First-principles data

When an In atom (with a share of the trapped electrons; neighbours O at 2.22, 2.23, 2.23 and 2.33 Å; nearest metal In at 3.33 Å; 3.0 Å from the defect) at interstitial H (charge -1; as a hydroxyl; nearest metals In at 2.5 Å, In at 2.6 Å, In at 2.8 Å, In at 2.9 Å and In at 3.0 Å) in non-crystalline In₂O₃ is calculated with HSE06 ΔSCF on r2SCAN geometries (remark: not checked against measurements; a learned potential made the glass; it may ionize in a larger cell; metals trap two of the electrons, and in HSE06 such forms are almost never as stable as charge +1; includes a lasting rearrangement of the glass; without the cell's charged background, about 0.2 eV higher per unit of positive charge), the core-level In 3d binding-energy shift (relative to its element's mean in the defect-free film) is -0.61 eV. We ran HSE06 ΔSCF on r2SCAN geometries on an In atom (neighbours O at 2.03, 2.13, 2.22, 2.26, 2.41 and 2.41 Å; nearest metal Ga at 3.00 Å) in amorphous In-Ga-Zn oxide (In:Ga:Zn = 1:4:1) (defect-free, quenched sample 4) (remark: not checked against measurements; a learned potential made the glass) and found that its core-level In 3d binding-energy shift (relative to its element's mean in the defect-free film) is 0.41 eV. When an In atom (with a share of the trapped electrons; neighbours O at 2.03, 2.17 and 2.18 Å; nearest metal In at 3.10 Å; 1.5 Å from the defect) at an O vacancy (charge 0; the missing O was bonded to 4 In; nearest metals In at 1.5 Å, In at 2.2 Å, In at 2.2 Å, In at 2.5 Å and In at 3.7 Å) in amorphous In-Ga mixed oxide with a molar In-to-Ga ratio of 3:1 is calculated with r2SCAN ΔSCF (remark: not checked against measurements; a learned potential made the glass), the core-level In 3d binding-energy shift (relative to its element's mean in the defect-free film) is 0.01 eV. When the In_Ga–Mg_Ga pair in beta-Ga₂O₃ (C2/m, No. 12) (charge -1, on the Ga site with 6 O at 1.94 to 2.07 Å, atom: In with 6 O at 2.09 to 2.21 Å, part of the defect) is calculated with PBEsol ΔSCF on r2SCAN geometries (remark: such values missed their lab check, which had only other elements), the core-level In 3d binding-energy shift (relative to In on Ga's site at charge 0) is -0.42 eV. We ran LAK ΔSCF on r2SCAN geometries on an In atom (with a share of the trapped electrons; neighbours O at 2.13, 2.18, 2.29 and 2.38 Å; nearest metal In at 2.83 Å; 3.25 Å from the defect) at interstitial H (charge -1; as a hydroxyl; nearest metals In at 2.4 Å, Zn at 2.5 Å, In at 2.7 Å, In at 2.9 Å and In at 2.9 Å) in amorphous In-Zn mixed oxide with a molar In-to-Zn ratio of 5:1 (remark: not checked against measurements; a learned potential made the glass; it may ionize in a larger cell; metals trap two of the electrons, and in HSE06 such forms are almost never as stable as charge +1; without the cell's charged background, about 0.2 eV higher per unit of positive charge) and found that its core-level In 3d binding-energy shift (relative to its element's mean in the defect-free film) is -0.14 eV. We ran r2SCAN ΔSCF on an In atom (neighbours O at 2.05, 2.07, 2.09 and 2.11 Å; nearest metal Zn at 2.83 Å; 2.69 Å from the defect) at interstitial H (charge +1; as a hydroxyl; nearest metals Ga at 2.3 Å, In at 2.6 Å, In at 2.7 Å, In at 2.9 Å and In at 2.9 Å) in amorphous In-Ga-Zn oxide (In:Ga:Zn = 2:3:1) (remark: not checked against measurements; a learned potential made the glass; without the cell's charged background, about 0.2 eV higher per unit of positive charge) and found that its core-level In 3d binding-energy shift (relative to its element's mean in the defect-free film) is 0.06 eV. We ran HSE06 ΔSCF on r2SCAN geometries on an In atom (neighbours O at 2.06, 2.06, 2.11, 2.22 and 2.25 Å; nearest metal Zn at 3.11 Å; 2.53 Å from the defect) at interstitial H (charge +1; as a hydroxyl; nearest metals Zn at 2.5 Å, In at 2.5 Å, In at 2.8 Å, In at 2.9 Å and Ga at 2.9 Å) in amorphous In-Ga-Zn-O (In:Ga:Zn = 3:1:2) (remark: not checked against measurements; a learned potential made the glass; without the cell's charged background, about 0.2 eV higher per unit of positive charge) and found that its core-level In 3d binding-energy shift (relative to its element's mean in the defect-free film) is 0.63 eV. We ran r2SCAN ΔSCF on an In atom (neighbours O at 2.08, 2.10, 2.14, 2.27 and 2.36 Å; nearest metal Zn at 3.00 Å) in amorphous In-Ga-Zn-O (In:Ga:Zn = 1:3:6) (defect-free, quenched sample 6) (remark: not checked against measurements; a learned potential made the glass) and found that its core-level In 3d binding-energy shift (relative to its element's mean in the defect-free film) is 0.41 eV. We ran HSE06 ΔSCF on r2SCAN geometries on the metal atom (of those within 4 Å) whose 1s level changes most at an O vacancy (charge +2) in amorphous In-Ga-Zn-O (In:Ga:Zn = 1:1:4) (remark: not checked against measurements; a learned potential made the glass; without the cell's charged background, about 0.2 eV higher per unit of positive charge; some sites include a lasting rearrangement of the glass) and found that its core-level In 3d binding-energy shift (relative to its element's mean in the defect-free film, mean over 6 sites where that is In) is 0.50 eV, its core-level In 3d binding-energy shift (relative to its element's mean in the defect-free film, lowest of 6 sites where that is In) is 0.27 eV, its core-level In 3d binding-energy shift (relative to its element's mean in the defect-free film, highest of 6 sites where that is In) is 0.72 eV, its core-level Zn 2p binding-energy shift (relative to its element's mean in the defect-free film, mean over 17 sites where that is Zn) is 0.76 eV, its core-level Zn 2p binding-energy shift (relative to its element's mean in the defect-free film, lowest of 17 sites where that is Zn) is -0.16 eV and its core-level Zn 2p binding-energy shift (relative to its element's mean in the defect-free film, highest of 17 sites where that is Zn) is 1.20 eV. When an In atom (neighbours O at 2.05, 2.13, 2.15, 2.28 and 2.29 Å; H at 1.92 Å; nearest metal In at 3.19 Å; 1.92 Å from the defect) at interstitial H (charge -1; as H on metal; nearest metals In at 1.9 Å, In at 2.1 Å, Ga at 2.3 Å, Ga at 2.6 Å and In at 2.8 Å) in amorphous In-Ga-Zn-O (In:Ga:Zn = 10:1:1) is calculated with LAK ΔSCF on r2SCAN geometries (remark: not checked against measurements; a learned potential made the glass; usually not the lowest form at this charge; without the cell's charged background, about 0.2 eV higher per unit of positive charge), the core-level In 3d binding-energy shift (relative to its element's mean in the defect-free film) is -0.44 eV. We ran r2SCAN ΔSCF on HSE06 geometries on an In atom (bonded to 5 O at 2.11 to 2.28 Å and 1 N at 2.36 Å; bonded to the added N; 2.7 Å into the amorphous In3GaZn2O8 from the interface) at N on O's site with added H (charge 0; 2.4 Å into the amorphous In3GaZn2O8 from the interface) in a stack of amorphous In₃GaZn₂O₈ capped with amorphous HfO₂ (remark: atoms' shifts narrowly missed their lab check; one small model of the interface) and found that its core-level In 3d binding-energy shift (relative to the mean line inside the amorphous In3GaZn2O8 without the defect) is -0.09 eV. We ran LAK ΔSCF on r2SCAN geometries on an In atom (neighbours O at 2.08, 2.12, 2.17, 2.20, 2.21 and 2.62 Å; nearest metal Ga at 3.13 Å; 2.52 Å from the defect) at an O vacancy (charge +2; the missing O was bonded to 3 In and 1 Ga; nearest metals In at 2.4 Å, Ga at 2.5 Å, In at 2.5 Å, In at 2.6 Å and Ga at 3.3 Å) in amorphous In-Ga mixed oxide with a molar In-to-Ga ratio of 2:1 (remark: not checked against measurements; a learned potential made the glass; includes a lasting rearrangement of the glass; without the cell's charged background, about 0.2 eV higher per unit of positive charge) and found that its core-level In 3d binding-energy shift (relative to its element's mean in the defect-free film) is 0.07 eV. We ran HSE06 ΔSCF on r2SCAN geometries on an In atom (with a share of the trapped electrons; neighbours O at 2.12, 2.15, 2.18 and 2.20 Å; nearest metal In at 2.77 Å; 4.55 Å from the defect) at interstitial H (charge -1; as a hydroxyl; nearest metals In at 2.5 Å, Zn at 2.5 Å, In at 2.6 Å, In at 2.7 Å and In at 3.0 Å) in amorphous In-Zn mixed oxide with a molar In-to-Zn ratio of 2:1 (remark: not checked against measurements; a learned potential made the glass; it may ionize in a larger cell; metals trap two of the electrons, and in HSE06 such forms are almost never as stable as charge +1; without the cell's charged background, about 0.2 eV higher per unit of positive charge) and found that its core-level In 3d binding-energy shift (relative to its element's mean in the defect-free film) is -0.56 eV. We ran PBEsol ΔSCF on HSE06 geometries on an In atom (bonded to 2 O at 2.09 to 2.25 Å and 2 P at 2.52 to 2.60 Å; 0.0 Å from the defect's centre; 0.6 Å into the InP from the interface) at an In dangling bond (backed by two P and one O) (charge +1; 0.6 Å into the InP from the interface) in a stack of Al₂O₃/In-terminated InP(001) (remark: atoms' shifts narrowly missed their lab check; one small model of the interface; the defect has rebonded away from its first site) and found that its core-level In 3d binding-energy shift (relative to the same atom without the defect) is 0.83 eV, its initial-state part of the In 3d shift (relative to the same atom without the defect) is 0.89 eV and its final-state (screening) part of the In 3d shift (relative to the same atom without the defect) is -0.06 eV. We ran LAK ΔSCF on r2SCAN geometries on an In atom (neighbours O at 2.07, 2.11, 2.11, 2.18 and 2.31 Å; nearest metal In at 3.27 Å; 2.18 Å from the defect) at an O vacancy (charge +2; the missing O was bonded to 3 In and 1 Zn; nearest metals In at 2.2 Å, In at 2.4 Å, In at 2.4 Å, Zn at 2.9 Å and Ga at 3.5 Å) in amorphous In-Ga-Zn oxide (In:Ga:Zn = 2:1:1) (remark: not checked against measurements; a learned potential made the glass; includes a lasting rearrangement of the glass; without the cell's charged background, about 0.2 eV higher per unit of positive charge) and found that its core-level In 3d binding-energy shift (relative to its element's mean in the defect-free film) is 0.31 eV. We ran HSE06 ΔSCF on r2SCAN geometries on an In atom (with a share of the trapped electrons; neighbours O at 2.16, 2.23, 2.31, 2.31 and 2.51 Å; nearest metal Ga at 2.61 Å; 3.75 Å from the defect) at interstitial H (charge -1; as a hydroxyl; nearest metals Ga at 2.3 Å, In at 2.5 Å, In at 2.5 Å, In at 2.8 Å and Ga at 3.1 Å) in amorphous In-Ga mixed oxide with a molar In-to-Ga ratio of 1:2 (remark: not checked against measurements; a learned potential made the glass; metals trap two of the electrons, and in HSE06 such forms are almost never as stable as charge +1; includes a lasting rearrangement of the glass; without the cell's charged background, about 0.2 eV higher per unit of positive charge) and found that its core-level In 3d binding-energy shift (relative to its element's mean in the defect-free film) is -0.44 eV.